Computed values

r²SCAN gives an O atom (bonded to 2 Ga and 1 Zn; 3.77 Å from the defect) at interstitial H (charge -1; as a hydroxyl; nearest metals Zn at 2.4 Å, Ga at 2.6 Å, In at 2.6 Å, In at 2.9 Å and Zn at 3.2 Å) in amorphous InGaZnO₄ (remark: not checked against measurements; a learned potential made the glass; it may ionize in a larger cell; metals trap two of the electrons, and in HSE06 such forms are almost never as stable as charge +1; includes a lasting rearrangement of the glass; without the cell's charged background, about 0.2 eV higher per unit of positive charge; with the core hole its sign may differ) an initial-state O 1s binding-energy shift (relative to its element's mean in the defect-free film) of 0.26 eV and an initial-state O 1s binding-energy shift (relative to the same atom without the defect) of 0.01 eV.